Computed values

[r²SCAN+rVV10] OH/H-terminated Si(100)-(2×1) (one of each per dimer, all OH on the same side of the dimer row), reaction O-[C3H9Si]* + Ru(EtCp)2 → O-Ru(EtCp)* + [C3H9Si]EtCp (Ru(EtCp)2 = bis(ethylcyclopentadienyl)ruthenium) at a full inhibitor layer of (dimethylamino)trimethylsilane (bound by SiMe3(NMe2) + H* → SiC3H9* + C2H7N; 3.4 per nm²), simulation cell cross-section 1.18 nm² (remark: not checked against measurements; from a constrained structure, not a true saddle): ETS relative to the separated reactants = 6.12 eV
[ωB97M-V//PBE0-D3(BJ)] gas-phase reaction SiH3(NiPr2) → SiH3(NHiPr) + propene (remark: not checked against measurements): enthalpy of activation at 298 K (one step) = 285.4 kJ/mol, single-step Gibbs free energy barrier at 298 K and 1 bar = 286 kJ/mol, single-step Gibbs free energy barrier at 500 K and 1 bar = 286 kJ/mol, single-step Gibbs free energy barrier at 700 K and 1 bar = 286 kJ/mol
[r²SCAN on HSE06 geometries] indium gallium zinc oxide InGaZnO4 in #10, vacant Ga site, Ga and Zn ordered in rows, charge 0, spin 1/2, about C1 symmetry, nucleus: In with 6 O at 2.12 to 2.34 Å, 2.34 Å from the atom with the most spin (remark: the state is in doubt): CQ(¹¹⁵In) = 201 MHz, net unpaired spin inside the atomic Voronoi polyhedron = 0.008 electrons
[ωB97M-V/SMD//B3LYP-D4] the first transition state in the aqueous cleavage of the Si-Si bond of SiF-Si under the dimer of a nine-atom cage cut from Si(100) and capped with H (a cluster model of silicon) by water, 3 further explicit waters, in pure water, direct path with no adduct; at this point: Si-O forms, Si-Si breaks and 2 H transfers (remark: a structure keeps a stray imaginary mode; the vibrations don't confirm a saddle): WBI of the Si–Si bond to the leaving group = 0.11, charge of the central Si in Knizia's intrinsic atomic orbital scheme = 1.07 e, partial charge on the leaving silicon from intrinsic atomic orbital analysis = -0.32 e, bond order (Wiberg) of the nascent Si–O bond = 0.69
[r²SCAN+rVV10 on rescaled r²SCAN geometries] titanium nitride Ti2N in #136, F interstitial, p(HF) = p(H2) = 1 bar, assuming no compound formation (remark: not checked against measurements; beyond the dilute limit, so only a formal value): log₁₀ ceq (dissolved F atoms per host atom, T = 100 °C) = -1.6
[DFT (r2SCAN)] Ga2O3 with an amorphous structure, O atom (bonded to 3 Ga; 3.12 Å from the defect) at interstitial H (charge +1; as a hydroxyl; nearest metals Ga at 2.4 Å, Ga at 2.5 Å, Ga at 2.8 Å, Ga at 3.3 Å and Ga at 3.3 Å) (remark: such values missed their lab check; a learned potential made the glass; includes a lasting rearrangement of the glass): ¹⁷O quadrupole coupling constant (C_Q) = 5.48 MHz, EFG asymmetry parameter η = 0.06
[hybrid DFT (HSE06)] quartz (SiO2) in #154, C interstitial, total magnetic moment 0 μB for q = 0 and 1 μB for q = -1: (0/1-) charge transition level above the VBM = 5.67 eV, (0/1-) charge transition level below the CBM = 2.15 eV
[DFT (PBEsol)] 180° domain wall on the (100) plane of Pca2_1 Hf0.5Zr0.5O2, with the tetragonal pattern kept and the polar layers in register, cations ordered in planes that alternate along c, at +2% biaxial strain across the polar axis (remark: not checked against measurements): DW energy = 176.2 mJ/m², coherent domain-wall motion barrier per step, with O kept in its cation tetrahedron = 111.6 mJ/m², polarisation change across the wall, with oxygen remaining in its cation tetrahedron = 93.8 μC/cm2
[r²SCAN+rVV10] single Cu adatom on the Ru_0.75In_0.25 top layer of Ru(0001) (remark: not checked against measurements; the slab's magnetism may be an artefact; the added element's arrangement is assumed): adatom migration barrier for hopping in the most favourable direction = 0.604 eV
[B2GP-PLYP-D3(BJ)//ωB97X-D3(BJ)] unimolecular decomposition of TaO2(OH)(g) to TaO(OH)(g) and O(g) (remark: not checked against measurements): bond dissociation energy at 0 K = 6.81 eV
[transition-state theory on r²SCAN+rVV10] clean Mo(110), reaction Ru(EtCp)2 → C14H17Ru* + H* (by C-H scission; Ru(EtCp)2 = bis(ethylcyclopentadienyl)ruthenium) at a full inhibitor layer of acetylacetone (enol) (bound by Hacac → C5H7O2* + ½ H2; 3.3 per nm²), less one molecule per cell,, at a gas pressure of 10 Pa, in a 1.54 nm² simulation cell (remark: not checked against measurements; an unconfirmed saddle; assumes that the H is carried off; with estimated vibrations): log10 of the net rate per site in s⁻¹ at 150 °C, ignoring competing reactions = -7.6, log10 of the net rate per site in s⁻¹ at 250 °C, ignoring competing reactions = -6.4, log10 of the net rate per site in s⁻¹ at 350 °C, ignoring competing reactions = -5.6
[harmonic transition-state theory on RPBE//rev-vdW-DF2] elementary step RhCl(CO)2* + H* ⟶ Rh(CO)2* + HCl* on H-precovered Rh(111) at 11.9 H per nm², cell cross-section 1.01 nm^2 (remark: no saddle was found on the path; may be too fast, as any rise to the separated fragments isn't counted): log10(kf/s⁻¹) at 200 °C, per site at unit coverages = 6.8, log10(kf/s⁻¹) at 300 °C, per site at unit coverages = 8.5, log10(kf/s⁻¹) at 400 °C, per site at unit coverages = 9.7
[r²SCAN on r²SCAN+rVV10 geometries] amorphous silicon nitride with 20 at.% incorporated H (SiN:H, simulated as Si44N62H26), one Ar atom, diffusion bottleneck in one simulation cell, ring of 6 Si + 6 N, center 1.03 Å from the nearest unperturbed host atom, closest contact d(Ar–H) = 2.16 Å (remark: not checked against measurements; the glass is a bond-switching model): permeation activation energy EP (maximum along the most favorable pathway through the glass, measured from the free gas) = 4.32 eV, ETS − E_min for diffusion (TS: highest point of the easiest path through the glass, min: lowest-energy site) = 4.42 eV
[r²SCAN+rVV10] Pca2_1 ZrO2 (011) slab in vacuum (8 cation layers), polarization along c, H2O adsorbed on both sides, 4 per side per 38 Å² surface cell (remark: not checked against measurements; some molecules are loosely bound and turn easily; sensitive to the arrangement of H; the k-mesh can miss a band edge): electron affinity from the bulk CBM at the positive polar surface = 1.47 eV, electron affinity E_vac − EC (bulk EC, surface with negative bound polarization charge) = 2.34 eV
[rev-vdW-DF2] SiMe2Cl2 adsorbed on bare TiN(100), adsorbed without dissociation, 0.86/nm² (remark: the same calculation in r2SCAN+rVV10 missed its lab check; partly dissociated, with a bond stretched by over 18%; at best metastable, as a reacted form is lower in r2SCAN+rVV10): energy of adsorption, negative when adsorption is favorable = -1.32 eV
[r²SCAN+rVV10] amorphous Si3N4 slab terminated by NH2 (4.3 nm⁻²) and NH (4.3 nm⁻²), surface Si atom (bonded to 4 N; 3.6 Å below the adsorbate-free surface's top heavy atom) beside intact adsorbed BuNH2, at a coverage of 0.86/nm² (remark: one small patch, and a learned potential made the glass; the surface is metastable, as it has a lower form; a bond of the surface opens): shortest Si–N bond = 1.73 Å, distance from Si to its farthest bonded N neighbor = 1.77 Å
[DFT (r2SCAN)] amorphous indium-gallium oxide (1:5 In:Ga), Ga atom (neighbours O at 1.88, 1.89, 1.97 and 2.02 Å; H at 1.68 Å; nearest metal Ga at 2.96 Å; 1.68 Å from the defect) at an O vacancy holding two H (charge +1; as two H on metals; the missing O was bonded to 1 In and 3 Ga; nearest metals Ga at 2.1 Å, Ga at 2.3 Å, In at 2.3 Å, Ga at 2.9 Å and In at 3.6 Å) (remark: a learned potential made the glass; the structure isn't a minimum in HSE06; this method's Ga and In couplings were 30 to 70% too small in two measured radicals; the isotropic part lacks core polarization; this form is never the stable one in HSE06): ⁶⁹Ga isotropic hyperfine coupling constant = 32.0 MHz, ⁶⁹Ga hyperfine tensor principal component with the smallest absolute value = 27.5 MHz, intermediate-magnitude ⁶⁹Ga A-tensor principal component = 29.4 MHz, principal ⁶⁹Ga hyperfine coupling constant of largest magnitude = 39.0 MHz
[r²SCAN+rVV10] amorphous-phase Al2O3, reaction Al-O + CH3OH → Al-OCH3 + H-O of one molecule with one Al-O bond, at one 1.91 Å bond picked as typical, with the attacked Al bonded to 5 O, and the leaving O to 4 Al at angles of 91°, 92° and 156° to the bond, before the molecule comes (remark: a learned potential made the glass): QTAIM charge of the attacked Al center = 2.50 e, q_Bader(leaving O) = -1.68 e
[r²SCAN+rVV10] SiMe2Cl2 adsorbed on amorphous HfO2 with 6.7 OH per nm², coverage 0.84 per nm², intact (remark: not checked against measurements; one small patch, and a learned potential made the glass; at best metastable, as a reacted form is lower in r2SCAN+rVV10; a bond of the surface opens): energy of adsorption, negative when adsorption is favorable = -0.99 eV
[DFT (r2SCAN)] diamond-cubic Ge, defect pair of an O interstitial and B at a substitutional site, ground-state structure at each charge state q: relaxation volume in charge state -1 with the Fermi level at the valence band maximum = -4.2 Å³, ΔV_rel (q = -1, EF = EC) = -11.6 Å³, lowest (most negative or least positive) strain derivative of the formation energy among defect orientations, (001) biaxial tension, charge state -1, Fermi level at the valence band maximum = 14 meV/%, max. slope of formation energy vs. (001) biaxial tensile strain across orientational variants of the defect, q = -1, EF = VBM = 30 meV/%, minimum ∂E_form/∂ε over orientations, uniaxial tension along [110] with lateral relaxation, charge state -1, Fermi level at Ev = -40 meV/%, formation energy change per unit tensile strain under [110] uniaxial stress, highest value over orientations, q = -1, EF at the valence band maximum = 55 meV/%
[DFT (r2SCAN)] Cu on Ru's site in amorphous Ru70Ta30, mean over sites (remark: a learned potential made the glass): Bader effective charge of Cu, positive for electron loss = -0.24 e, atoms-in-molecules (AIM) volume of Cu = 11.8 Å³, local moment on the Cu atom = 0.0 Bohr magnetons, dNN of Cu = 2.50 Å
[r²SCAN+rVV10] HI(ads) on clean Cu(111), coverage 1.14 per nm², reacted: split into I (on Cu) and H (on Cu), 1 I-H bond opened (remark: this method missed its lab check; other products may be lower): adsorption energy with surface reaction, referenced to the gas-phase molecule (exothermic negative) = -2.35 eV
[DD-PBE0] N on O's site in amorphous In-Ga oxide (In:Ga = 1:2), at an O site originally bonded to Ga at 1.82 Å, In at 2.10 Å, In at 2.21 Å, Fermi level at the conduction band minimum, against ½N2 and ½O2 (remark: a learned potential made the glass; not checked against measurements, and a related check on crystals missed; a single hole may be bound too weakly; one site in one model): defect formation energy E^f[X^q] for q = 0 = 4.55 eV
[hybrid DFT (HSE06)] Pca2_1 Hf0.5Zr0.5O2:(Gd,Ti) with 12.5% Gd and 6.25% Ti on the cation sublattice and 3.12% charge-compensating V_O on the O sublattice, σ = 0, single SQS configuration, Hf13Zr13Gd4Ti2O62 (remark: not checked against measurements; the polar phase is strongly distorted; 4f levels left out): theoretical energy gap (counting any defect levels) = 4.68 eV